Computed values

Formula & Space group & System & Theory & Remark & Result \\
\hline
amorphous Ga2O3 & - & O atom (neighbours Ga at 1.81 Å (which has 4 O), Ga at 1.87 Å (5 O), Ga at 2.01 Å (5 O); 2.74 Å from the defect) at an O vacancy with one H 2.1 Å away (charge 0; as H on metal; the missing O was bonded to 2 Ga; the metals nearest to the vacant site are Ga at 1.2 Å, Ga at 2.2 Å, Ga at 3.2 Å, Ga at 3.5 Å and Ga at 3.5 Å) & LAK on r²SCAN geometries & a learned potential made the glass; this form is never the stable one in HSE06 & s contribution to the local spin moment in the PAW sphere 0.004 electrons; atomic p spin population (PAW sphere) 0.033 electrons \\
Cu & No. 225 & (111) cleavage through a layer of substitutional Ag on Cu sites, Γ_Ag = 9.04 nm⁻² (1 per 2 primitive 2D cells), cell charge q = 0, cleaved between atomic planes spaced by 2.06 Å & RPBE on rescaled r²SCAN geometries & the same calculation in r2SCAN missed its lab check & change in relaxed work of separation per Ag atom (bulk-to-surface segregation energy, negative if embrittling) -0.41 eV; relative change in relaxed work of separation with respect to the pure crystal -25.6 % \\
C(100)-(2×1):H diamond, one H per dimer atom, loaded with 3.0 adsorbed HF per nm² & - & 1.01 nm² surface cell & r²SCAN+rVV10 & a rebuilt layer, which a real surface needn't reach; this method missed its lab check on level shifts & vacuum level shift relative to the unmodified surface, referenced to the electrostatic potential deep in the slab 0.77 eV \\
rutile TiO$_2$ & No. 136 & Ir incorporated on the Ti sublattice (IrTi), charge +1, spin 1, about D2h symmetry, nucleus: O with 3 Ti at 1.88 to 1.99 Å, 5.39 Å from the atom with the most spin, mean of 4 alike & r²SCAN on HSE06 geometries & in a test radical the isotropic part was over 25% off the all-electron value & ¹⁷O isotropic hyperfine coupling constant -0.37 MHz; uniaxial hyperfine constant b of the oxygen-17 nucleus (A∥ = a + 2b) -0.43 MHz \\
rock-salt PbSe & No. 225 & Be incorporated on the Pb sublattice (BePb) & DD-RSH-CAM & - & nearest-neighbour Be–Se distance, charge state 0 2.16 Å; displacement of Be from the lattice site in charge state 0 1.28 Å \\
wurtzite AlN & No. 186 & Ir incorporated on the Al sublattice (IrAl), net magnetization 0 μB (q = +2), 1 μB (q = +1) & HSE06 + one-dimensional multiphonon theory & other routes probably dominate; such values missed their lab check badly, and real capture can be far faster & direct NMP hole capture cross section, 300 K, charge state +1 2e-23 cm²; direct NMP hole capture cross section, 150 K, charge state +1 1.6e-24 cm²; direct NMP hole capture cross section, 450 K, charge state +1 9.4e-23 cm²; direct multiphonon hole capture coefficient at 300 K for the defect in charge state +1 1.9e-16 cm³/s; apparent activation energy E$_σ$ for hole capture at charge +1, from the cross-section near 300 K 0.10 eV \\
monoclinic ZrO2 & P21/c & Y on Zr's site next to interstitial F, in its lowest form at each charge & DD-r²SCAN & not checked against measurements & minimum principal component of the elastic dipole tensor, charge state -2, Fermi level at the valence band maximum (positive for expansion) 8.8 eV; intermediate principal value of the elastic dipole tensor (positive = expansive) for charge state -2, Fermi level at the VBM 10.9 eV; largest elastic dipole eigenvalue at charge -2, Fermi energy at the valence-band maximum (positive if the lattice expands) 17.2 eV \\
α-Al2O3 & R-3c & Cl on O's site next to N on O's site, charge +1, spin 1/2, about C1 symmetry, nucleus: Al with 4 O at 1.75 to 2.13 Å, 1 N at 2.02 Å and 1 Cl at 2.15 Å, 2.02 Å from the atom with the most spin & HSE06 & - & ²⁷Al quadrupolar coupling constant 7.93 MHz; nuclear quadrupole coupling asymmetry η 0.51; Voronoi atomic spin population ρ 0.008 electrons; PAW-sphere p spin population of the atom 0.002 electrons; d-orbital spin population in the atom's PAW sphere 0.003 electrons \\
rhombohedral Bi$_2$Se$_3$ & No. 166 & Ar interstitial defect ($\mathrm{Ar_{i}}$) & HSE06 & - & nearest-neighbour Ar–Se distance, charge state 0 3.02 Å \\
SiO$_2$(101) (α-cristobalite) with 4.9 Si-H per nm² & - & O atom (bonded to O and Si of the surface) of adsorbed atomic O, at a coverage of 0.61/nm² & r²SCAN ΔSCF on r²SCAN+rVV10 geometries & its lab check passed, but had no case like this; at best metastable, as a reacted form is lower; a bond of the surface opens; less sure, as electrons probably drifted into a level that the hole pulls down & binding energy E$_b$ of the oxygen 1s level with respect to the vacuum level of the surface without adsorbates (calibrated to one measured line) 538.76 eV; O 1s BE shift from the substrate signal 1.03 eV; final-state (screening) contribution to the O 1s binding energy shift from the substrate line -0.47 eV \\
wurtzite GaN with Ca on 16.7% of the cation sites and Zr on 16.7% of the cation sites & - & (0001) film at 0% biaxial strain, one quasi-random Ga32Ca8Zr8N48 cell & r2SCAN & the same calculation in HSE06 missed its lab check & calculated bandgap energy (counting any defect levels) 1.7 eV \\
Mg3CdTe4 & P-43m & P on Mg's site, an ordered alloy, in the growth that favours it most, with chemical potentials relative to the elements of -0.01 eV for P and -1.96 eV for Mg & r²SCAN+rVV10 with HSE06 band edges & the defect may not keep this charge in a larger cell; an unsure finite-size correction; not checked against measurements & formation energy at the VBM for charge state +3 0.70 eV \\
adsorbate-free Ru(0001) & - & O atom (bonded to C) of intact adsorbed COS, at a coverage of 0.99/nm² & RPBE ΔSCF on r²SCAN+rVV10 geometries & not checked against measurements; at best metastable, as a reacted form is lower & O 1s binding energy shift relative to O bonded to C in gas-phase COS (work function of the adsorbate-free surface added) -2.73 eV \\
bare TiN(100) & - & surface Ti atom (bonded to 5 N, and to O of the adsorbate; level with the adsorbate-free surface's top heavy atom) beside the adsorbed product of the step CoCp(CO)2 → Co(C5H5)(CO)* + CO*, coverage 0.86 per nm² & r²SCAN ΔSCF on r²SCAN+rVV10 geometries & its lab check passed, but had no case like this; its calibration, in a metal, may not carry over; the product may have lower forms & Ti 2p3/2 BE (vs. E$_F$, one-point calibration to experiment) 455.05 eV \\
InP & No. 216 & periodically ordered alloy containing 1 Ga_In per 8 In lattice sites, charge-neutral In$_7$GaP$_8$ cell with F$\bar{4}$3m symmetry, under [111] uniaxial tensile stress, remaining stresses zero & r2SCAN & - & volume change at 13.8% tensile strain 9.5 %; volume change at 15% tensile strain 10.7 %; volume change at 17.5% tensile strain 12.9 % \\
gas-phase ligand exchange NbCp(CO)4 + AlCl3 → NbCl(CO)4 + AlCpCl2 & - & - & ωB97M-V//ωB97X-D3(BJ) & - & Eckart κ(T) for the highest transition state at T = 100 °C 1; Eckart κ(T) for the highest transition state at T = 200 °C 1; Eckart κ(T) for the highest transition state at T = 300 °C 1; Eckart κ(T) for the highest transition state at T = 400 °C 1 \\
ferroelectric o-phase (Pca21) HfO$_2$ (001) layer between two grounded Zr (0001) contacts & - & 8 cation planes thick, hcp Zr strained to fit the film, abrupt single-domain model, polarization counted from cubic fluorite, at the interface that the polarization points toward & r²SCAN+rVV10 & not checked against measurements; the electrode is strained by up to 7.1%; an electrode reconstructed & interfacial O–Zr contact density (O in the film, Zr in the electrode) 20.4 per nm²; min. contact length (film O to electrode Zr) 2.18 Å; ⟨d⟩ of O(film)–Zr(electrode) contacts 2.29 Å; interfacial Hf–Zr contact density (Hf in the film, Zr in the electrode) 31.8 per nm²; min. contact length (film Hf to electrode Zr) 2.89 Å; ⟨d⟩ of Hf(film)–Zr(electrode) contacts 3.39 Å \\
isolated Al adatom at the A-type step (square microfacet) of Re(0001) & - & - & RPBE & the same calculation in r2SCAN+rVV10 missed its lab check on barriers & E$_d$ on the upper terrace (hop mechanism) 0.122 eV; hopping activation energy along the base of the step 0.584 eV; E$_a$ for step descent by hopping (initial state at the upper step edge) 0.308 eV; Schwoebel barrier for hopping over the step edge (descent saddle less terrace saddle) 0.224 eV; step-descent barrier by exchange, from the upper step edge 0.457 eV; Ehrlich–Schwöbel barrier via atomic exchange (saddle-point energy at the step minus that on the terrace) 0.373 eV \\
the reaction H2* → 2 H* on Rh(111) precovered with 1.9 hfac per nm² & - & 1.57 nm² cell, hfac: hexafluoroacetylacetonate & r²SCAN+rVV10//rev-vdW-DF2 & the same calculation in rev-vdW-DF2 missed its lab check on clean surfaces' barriers; the slab's lower magnetic state isn't used; the clean surface's cell may differ in width & ΔE$_a$,app (covered − clean), with gas-phase reference states 0.03 eV \\
amorphous-phase ZrF$_4$ & - & reaction Zr* + 4 F* + 3 SiI4(g) → Zr vacancy + ZrFI3(g) + 3 SiFI3(g) at a top Zr atom (originally bonded to 6 F), 1.39 nm² surface cell & RPBE//r²SCAN+rVV10 & r2SCAN+rVV10 missed its lab check on which materials etch; one site of one small amorphous model & overall energy of reaction per atom etched 0.95 eV \\
Ni at the Σ3(110) twist GB in bcc Mo & - & sitting substitutionally on Mo positions, solute excess counted as 4.75 solute atoms per nm² & r2SCAN & - & shortest nickel-molybdenum distance 2.56 Å; shortest nickel-nickel distance 2.73 Å; Bader charge of the Ni solute -0.41 e; expansion normal to the boundary relative to the clean boundary -0.17 Å \\
dissociation of adsorbed TaI$_2$ into adsorbed TaI and I on the C-covered, Al-terminated Al$_3$Ta(110) surface (9.3 C nm⁻²) & - & surface cell area 1.4 nm² & rev-vdW-DF2 & this method missed its lab check on clean surfaces' barriers; the surface itself rearranges; the layer rearranges into a lower form than its reference; the layer has a lower arrangement that the search missed; counts from the reactant's rearranged layer; the top may be too high, as its layer is in a higher form than the reactant's; the search may have missed a lower arrangement of the layer; may include a further rebuilding of the surface & E$_a$ of the reverse step, with the products adsorbed apart as the reference 1.21 eV \\
Br-terminated Si(001)-(2×1) & - & neutral Pb atom on Si's site, 2.36 nm² surface cell & HSE06-D3(BJ)//r²SCAN+rVV10 & r2SCAN+rVV10 missed its lab check & ΔE(9→top), negative when favorable -0.18 eV; segregation energy from the ninth to the second atomic layer, negative if favourable -0.16 eV; segregation energy to the 3rd atomic layer from the 9th, between the dimer rows (negative = energetically favored) -0.25 eV; segregation energy from the ninth to the third atomic layer (under a dimer row), negative if favourable 0.08 eV; layer-9-to-layer-4 segregation energy, inter-row position, negative values favour segregation -0.23 eV; E(layer 4, under a dimer row) − E(layer 9) 0.17 eV \\
Fe/NiAl(110) (single adatom, bare surface) & - & - & RPBE & the same calculation in r2SCAN+rVV10 missed its lab check on barriers & E$_a$ for hopping along the fast-diffusion direction 0.399 eV; second-lowest directional hopping barrier for surface diffusion 0.437 eV \\